DFT results

Calculations on C16H26Cu2N4O12 (space group P-1) with r²SCAN+rVV10 yield a shear modulus of 9.6 GPa, an E of 24.7 GPa, a Poisson ratio (ν) of 0.29, a crystal density of 1.85 g/cm³, a bulk modulus of elasticity of 16.1 GPa and a universal anisotropic index of 8.8.